Computed values

Q: What does DFT-HSE06 give for MgSc3Mn2 [P4/mmm] (on the lattice of MgSc3Ru2)?
A: The total magnetic moment per atom is 1.12 μB/atom.

Q: What does DFT (LDA) give for tetragonal Al3 Hf8 Pb1 [P422, tetragonal] (remark: doubtful: it includes the strain energy of another functional's geometry)?
A: The formation energy from the elements is -0.18 eV atom⁻¹.

Q: What does PBEsol+SOC give for MnRh [Pm-3m] (+1.6% biaxial strain in the (110) plane)?
A: The N(E) within ~0.2 eV of EF is 0.822 states/eV per atom, the maximum local spin moment is 3.472 μB and the largest magnitude of the atomic orbital moment μL is 0.025 μB.
As measured, unstrained MnRh (tetragonal CuAu (L1_0) type, P4/mmm) has an ordered moment of 2.3 μB (for Mn, 77 K, neutron diffraction).

Task: estimate the PET-OMAD-S+D3(BJ) (machine-learned potential) result for orthorhombic Ba1 Bi2 Ca1 Zn1 [Cmc2_1, orthorhombic] ((001) biaxial strain, ε∥ = +1.5%, ε⊥ = 0) (remark: without LO-TO splitting).
Answer: ω_max(Γ) 225 cm^-1